First-principles data

- InGaZnO$_4$ (amorphous, quench rate = 270 K/ps), O atom (neighbours In at 2.18 Å (which has 5 O), In at 2.22 Å (5 O), In at 2.26 Å (6 O), In at 2.27 Å (5 O)), defect-free, melt-quenched sample 8, broadened by 1 eV, energy scale aligned to the experimental peak of ZnO: LAK with a full core hole on r2SCAN geometries (remark: not checked against measurements; a learned potential made the glass) peak absorption cross section at the oxygen K edge (1st peak out of 3) 0.99 Mb, σ$_{abs}$ at O K-edge peak 2 of 3 0.84 Mb, oxygen K-edge X-ray absorption cross section at peak 3 of 3 0.45 Mb